When AlMe2(OiPr) adsorbed on bare bixbyite In2O3(111) (coverage 0.56 per nm², intact) is calculated with r²SCAN+rVV10 (remark: not checked against measurements; counts from the monomer, though the vapour can be largely dimers; at best metastable, as a reacted form is lower in r2SCAN+rVV10), the adsorption energy (negative if bound) is -3.27 eV.

We ran ωB97M-V//r²SCAN+rVV10 on benzaldehyde adsorbed on hydroxylated monoclinic HfO2(-111), with 2.3 terminal OH and 2.3 bridging OH per nm² (coverage 0.76 per nm², intact) (remark: not checked against measurements) and found that its adsorption energy (negative if bound) is -1.49 eV.

We ran PW6B95-D3(BJ)//ωB97X-D3(BJ) on the homogeneous gas reaction in which RhF$_6$ and Al(CH$_3$)$_3$ swap ligands to yield Rh(CH$_3$)F$_5$ and Al(CH$_3$)$_2$F (remark: not checked against measurements; a species has a lower, rearranged form; a species is a high-lying quartet, not what would really form) and found that its reaction enthalpy at 298 K is -280.0 kJ/mol.

We ran r²SCAN on V_O in amorphous In-Ga-Zn-O (In:Ga:Zn = 2:1:3 at. ratio) (162-atom sample no. 1, Fermi level at the conduction band minimum, against ½O2) (remark: a learned potential made the glass; not checked against measurements; corrected for the glass's own relaxation) and found that its lowest formation energy plus long-range migration barrier (charge +2) is 2.78 eV.